Compound	Case	Functional	Remark	Result
non-crystalline In–Ga–Zn oxide with [In]:[Ga]:[Zn] = 1:1:4	O atom (bonded to 1 In and 3 Zn; 3.59 Å from the defect) at an O vacancy (charge +2; the missing O was bonded to 1 In and 3 Zn; nearest metals In at 2.0 Å, Zn at 2.4 Å, Zn at 2.4 Å, Zn at 2.5 Å and Zn at 3.1 Å)	HSE06 on r2SCAN geometries	such values missed their lab check; a learned potential made the glass; the sign means little, as η is near 1	oxygen-17 quadrupolar coupling C_Q -2.33 MHz
non-crystalline In–Ga–Zn oxide with [In]:[Ga]:[Zn] = 5:1:3	O atom (bonded to 4 In at 2.09 to 2.26 Å), no defects, quench #1	LAK on r2SCAN geometries	such values missed their lab check; a learned potential made the glass	oxygen-17 quadrupolar coupling C_Q -2.06 MHz
non-crystalline In–Ga–Zn oxide with [In]:[Ga]:[Zn] = 4:1:1	O atom (bonded to 2 In and 1 Zn; 3.93 Å from the defect) at an O vacancy holding one H (charge -1; as H on metal; the missing O was bonded to 1 In and 2 Ga; nearest metals Zn at 1.7 Å, In at 1.8 Å, In at 2.3 Å, In at 2.4 Å and Ga at 3.5 Å)	LAK on r2SCAN geometries	such values missed their lab check; a learned potential made the glass; metals trap two of the electrons, and in HSE06 such forms are almost never as stable as charge +1	oxygen-17 quadrupolar coupling C_Q 4.63 MHz
amorphous oxide of Ga and Zn in the atomic ratio 1:1	O atom (bonded to 2 Ga and 2 Zn at 1.85 to 2.09 Å), no defects, quench #1	r2SCAN	such values missed their lab check; a learned potential made the glass	oxygen-17 quadrupolar coupling C_Q 3.19 MHz; asymmetry parameter η of the electric field gradient tensor 0.10
low-density amorphous InGaZnO4 (5.24 g/cm³)	O atom (bonded to 2 Ga; 2.74 Å from the defect) at an O vacancy (charge +2; the missing O was bonded to 1 In, 1 Ga and 1 Zn; nearest metals In at 2.2 Å, Zn at 2.7 Å, Ga at 2.8 Å, Zn at 3.0 Å and Zn at 3.2 Å)	HSE06 on r2SCAN geometries	such values missed their lab check; a learned potential made the glass	oxygen-17 quadrupolar coupling C_Q 4.74 MHz
amorphous In-Ga-Zn oxide (In:Ga:Zn = 10:1:1)	O atom (bonded to 3 In and 1 Zn; 3.28 Å from the defect) at an O vacancy holding one H (charge +1; as H on metal; the missing O was bonded to 3 In; nearest metals In at 2.1 Å, In at 2.3 Å, In at 2.4 Å, In at 2.9 Å and Zn at 3.2 Å)	HSE06 on r2SCAN geometries	such values missed their lab check; a learned potential made the glass	oxygen-17 quadrupolar coupling C_Q 3.31 MHz
non-crystalline In–Ga–Zn oxide with [In]:[Ga]:[Zn] = 1:1:2	O atom (bonded to 1 In and 2 Zn at 1.82 to 2.05 Å), no defects, quench #4	LAK on r2SCAN geometries	such values missed their lab check; a learned potential made the glass	oxygen-17 quadrupolar coupling C_Q 4.79 MHz
amorphous In-Ga-Zn oxide (In:Ga:Zn = 4:2:3)	O atom (bonded to 1 In, 2 Ga and 1 Zn; 2.51 Å from the defect) at an O vacancy holding two H (charge 0; as two H on metals; the missing O was bonded to 2 In and 2 Ga; nearest metals Ga at 1.7 Å, Ga at 2.2 Å, In at 2.4 Å, In at 2.4 Å and Zn at 3.6 Å)	HSE06 on r2SCAN geometries	such values missed their lab check; a learned potential made the glass; the sign means little, as η is near 1	oxygen-17 quadrupolar coupling C_Q 2.75 MHz
non-crystalline In–Ga–Zn oxide with [In]:[Ga]:[Zn] = 2:2:1	O atom (bonded to 3 In; 3.85 Å from the defect) at interstitial H (charge -1; as H on metal; nearest metals Zn at 1.6 Å, In at 2.0 Å, In at 3.3 Å, Ga at 3.4 Å and In at 3.6 Å)	r2SCAN	such values missed their lab check; a learned potential made the glass; usually not the lowest form at this charge; includes a lasting rearrangement of the glass	oxygen-17 quadrupolar coupling C_Q 4.48 MHz; asymmetry parameter η of the electric field gradient tensor 0.04
amorphous In-Ga-Zn oxide (In:Ga:Zn = 5:1:6)	O atom (bonded to 2 In and 2 Zn; 2.62 Å from the defect) at an O vacancy holding two H (charge +2; as one H on metal and a hydroxyl; the missing O was bonded to 2 In and 1 Ga; nearest metals Ga at 1.7 Å, In at 2.1 Å, Zn at 3.2 Å, In at 3.3 Å and Zn at 3.4 Å)	LAK on r2SCAN geometries	such values missed their lab check; a learned potential made the glass; the sign means little, as η is near 1	oxygen-17 quadrupolar coupling C_Q -1.95 MHz
non-crystalline In–Ga–Zn oxide with [In]:[Ga]:[Zn] = 1:3:6	O atom (bonded to 1 In and 2 Zn; 2.76 Å from the defect) at an O vacancy holding one H (charge -1; as H on metal; the missing O was bonded to 1 In, 2 Ga and 1 Zn; nearest metals Ga at 1.7 Å, Ga at 1.7 Å, Zn at 1.9 Å, In at 2.6 Å and Ga at 3.2 Å)	r2SCAN	such values missed their lab check; a learned potential made the glass; metals trap two of the electrons, and in HSE06 such forms are almost never as stable as charge +1	oxygen-17 quadrupolar coupling C_Q 5.55 MHz; asymmetry parameter η of the electric field gradient tensor 0.14
amorphous oxide of In and Ga in the atomic ratio 3:1	O atom (bonded to 3 In and 1 Ga; 2.67 Å from the defect) at an O vacancy holding one H (charge -1; as H on metal; the missing O was bonded to 3 In and 1 Ga; nearest metals Ga at 1.3 Å, In at 1.7 Å, In at 2.6 Å, In at 2.6 Å and In at 3.7 Å)	HSE06 on r2SCAN geometries	such values missed their lab check; a learned potential made the glass; metals trap two of the electrons, and in HSE06 such forms are almost never as stable as charge +1	oxygen-17 quadrupolar coupling C_Q 3.45 MHz
amorphous In2O3 (a-In2O3)	O atom (bonded to 4 In at 2.14 to 2.32 Å), no defects, quench #3	LAK on r2SCAN geometries	such values missed their lab check; a learned potential made the glass	oxygen-17 quadrupolar coupling C_Q -1.84 MHz
amorphous In-Ga-Zn oxide (In:Ga:Zn = 2:1:3)	O atom (bonded to 3 In and 1 Zn at 1.94 to 2.38 Å), defect-free, quenched sample 2	LAK on r2SCAN geometries	such values missed their lab check; a learned potential made the glass	oxygen-17 quadrupolar coupling C_Q 4.25 MHz
amorphous In-Zn oxide (In:Zn = 1:3)	O atom (bonded to 3 In and 1 Zn at 2.04 to 2.14 Å), defect-free, quenched sample 1	HSE06 on r2SCAN geometries	such values missed their lab check; a learned potential made the glass	oxygen-17 quadrupolar coupling C_Q -1.91 MHz
amorphous Ga-Zn oxide (Ga:Zn = 5:1)	O atom (bonded to 3 Ga and 1 Zn at 1.87 to 2.18 Å), defect-free, quenched sample 1	r2SCAN	such values missed their lab check; a learned potential made the glass	oxygen-17 quadrupolar coupling C_Q 2.58 MHz; asymmetry parameter η of the electric field gradient tensor 0.45
amorphous In-Ga-Zn oxide (In:Ga:Zn = 1:2:1)	O atom (neighbours Ga at 1.86 Å (which has 4 O), In at 2.13 Å (5 O), In at 2.23 Å (5 O), In at 2.31 Å (6 O); 2.62 Å from the defect) at an O vacancy (charge +2; the missing O was bonded to 1 In and 2 Ga; nearest metals Ga at 2.0 Å, In at 2.4 Å, Ga at 2.6 Å, Zn at 2.6 Å and In at 3.2 Å)	HSE06 on r2SCAN geometries	such values missed their lab check; a learned potential made the glass; includes a lasting rearrangement of the glass	oxygen-17 quadrupolar coupling C_Q 2.09 MHz; asymmetry parameter η of the electric field gradient tensor 0.80
amorphous oxide of In and Zn in the atomic ratio 1:2	O atom (bonded to 1 In and 3 Zn at 1.94 to 2.26 Å), no defects, quench #1	r2SCAN	such values missed their lab check; a learned potential made the glass	oxygen-17 quadrupolar coupling C_Q 3.08 MHz; asymmetry parameter η of the electric field gradient tensor 0.70
amorphous Ga2O3 (a-Ga2O3)	O atom (bonded to 3 Ga; 3.95 Å from the defect) at interstitial H (charge -1; as H on metal; nearest metals Ga at 1.5 Å, Ga at 2.9 Å, Ga at 2.9 Å, Ga at 3.0 Å and Ga at 3.0 Å)	HSE06 on r2SCAN geometries	such values missed their lab check; a learned potential made the glass; usually not the lowest form at this charge; includes a lasting rearrangement of the glass	oxygen-17 quadrupolar coupling C_Q 6.54 MHz
amorphous oxide of In and Zn in the atomic ratio 1:5	O atom (bonded to 4 Zn; to 5 Zn without the defect; 3.97 Å from the defect) at interstitial H (charge -1; as a hydroxyl; nearest metals Zn at 2.3 Å, Zn at 2.3 Å, Zn at 2.6 Å, Zn at 2.7 Å and Zn at 2.9 Å)	LAK on r2SCAN geometries	such values missed their lab check; a learned potential made the glass; it may ionize in a larger cell; metals trap two of the electrons, and in HSE06 such forms are almost never as stable as charge +1	oxygen-17 quadrupolar coupling C_Q 2.18 MHz
non-crystalline In–Ga–Zn oxide with [In]:[Ga]:[Zn] = 3:1:2	O atom (bonded to 2 In and 1 Zn; 3.46 Å from the defect) at interstitial H (charge -1; as a hydroxyl; nearest metals Zn at 2.2 Å, In at 2.4 Å, In at 2.6 Å, In at 2.7 Å and Ga at 3.0 Å)	LAK on r2SCAN geometries	such values missed their lab check; a learned potential made the glass; metals trap two of the electrons, and in HSE06 such forms are almost never as stable as charge +1	oxygen-17 quadrupolar coupling C_Q 4.29 MHz
amorphous oxide of Ga and Zn in the atomic ratio 1:5	O atom (bonded to 4 Zn; 3.35 Å from the defect) at an O vacancy (charge +2; the missing O was bonded to 1 Ga and 2 Zn; nearest metals Zn at 2.3 Å, Zn at 2.6 Å, Zn at 2.7 Å, Zn at 2.7 Å and Ga at 3.1 Å)	r2SCAN	such values missed their lab check; a learned potential made the glass; includes a lasting rearrangement of the glass	oxygen-17 quadrupolar coupling C_Q 2.47 MHz; asymmetry parameter η of the electric field gradient tensor 0.83
non-crystalline In–Ga–Zn oxide with [In]:[Ga]:[Zn] = 1:3:2	O atom (bonded to 3 Ga; to 3 Ga and 1 Zn without the defect; 2.71 Å from the defect) at an O vacancy holding one H (charge -1; as H on metal; the missing O was bonded to 3 Ga and 1 Zn; nearest metals Ga at 2.0 Å, Ga at 2.2 Å, Ga at 2.4 Å, Zn at 2.4 Å and Ga at 3.0 Å)	HSE06 on r2SCAN geometries	such values missed their lab check; a learned potential made the glass; it may ionize in a larger cell; metals trap two of the electrons, and in HSE06 such forms are almost never as stable as charge +1; includes a lasting rearrangement of the glass; the sign means little, as η is near 1	oxygen-17 quadrupolar coupling C_Q 3.60 MHz
non-crystalline In–Ga–Zn oxide with [In]:[Ga]:[Zn] = 3:1:1	O atom (bonded to 2 In and 1 Ga; 3.77 Å from the defect) at interstitial H (charge -1; as H on metal; nearest metals In at 1.8 Å, Ga at 1.8 Å, In at 3.1 Å, Ga at 3.1 Å and In at 3.4 Å)	r2SCAN	such values missed their lab check; a learned potential made the glass; usually not the lowest form at this charge; the sign means little, as η is near 1	oxygen-17 quadrupolar coupling C_Q -4.18 MHz; asymmetry parameter η of the electric field gradient tensor 0.97
amorphous In-Ga-Zn oxide (In:Ga:Zn = 2:1:1)	O atom (bonded to 3 In at 2.03 to 2.12 Å), defect-free, quenched sample 6	r2SCAN with semicore states	such values missed their lab check; a learned potential made the glass	oxygen-17 quadrupolar coupling C_Q 4.13 MHz
non-crystalline In–Ga–Zn oxide with [In]:[Ga]:[Zn] = 2:1:2	O atom (bonded to 2 In and 1 Ga; 3.36 Å from the defect) at an O vacancy holding one H (charge +1; as H on metal; the missing O was bonded to 3 In; nearest metals In at 2.1 Å, In at 2.1 Å, In at 2.6 Å, In at 3.3 Å and Zn at 3.5 Å)	HSE06 on r2SCAN geometries	such values missed their lab check; a learned potential made the glass; the sign means little, as η is near 1	oxygen-17 quadrupolar coupling C_Q 3.68 MHz
amorphous oxide of Ga and Zn in the atomic ratio 1:2	O atom (bonded to 1 Ga and 2 Zn; 3.35 Å from the defect) at interstitial H (charge -1; as a hydroxyl; nearest metals Zn at 2.5 Å, Zn at 2.7 Å, Zn at 2.8 Å, Ga at 2.9 Å and Ga at 3.0 Å)	LAK on r2SCAN geometries	such values missed their lab check; a learned potential made the glass; it may ionize in a larger cell; metals trap two of the electrons, and in HSE06 such forms are almost never as stable as charge +1	oxygen-17 quadrupolar coupling C_Q 4.71 MHz
amorphous oxide of In and Zn in the atomic ratio 5:1	O atom (neighbours Zn at 2.00 Å (which has 4 O), In at 2.11 Å (5 O), In at 2.19 Å (5 O), In at 2.40 Å (6 O); 3.39 Å from the defect) at an O vacancy holding one H (charge +1; as H on metal; the missing O was bonded to 4 In and 1 Zn; nearest metals Zn at 1.9 Å, In at 2.4 Å, In at 2.6 Å, In at 2.8 Å and In at 2.8 Å)	LAK on r2SCAN geometries	such values missed their lab check; a learned potential made the glass	oxygen-17 quadrupolar coupling C_Q -3.34 MHz; asymmetry parameter η of the electric field gradient tensor 0.42
amorphous oxide of In and Ga in the atomic ratio 1:5	O atom (bonded to 3 Ga; to 1 In and 2 Ga without the defect; 2.43 Å from the defect) at interstitial H (charge -1; as H on metal; nearest metals Ga at 1.7 Å, In at 2.0 Å, Ga at 3.1 Å, Ga at 3.2 Å and Ga at 3.2 Å)	r2SCAN	such values missed their lab check; a learned potential made the glass; usually not the lowest form at this charge; includes a lasting rearrangement of the glass	oxygen-17 quadrupolar coupling C_Q 4.84 MHz; asymmetry parameter η of the electric field gradient tensor 0.07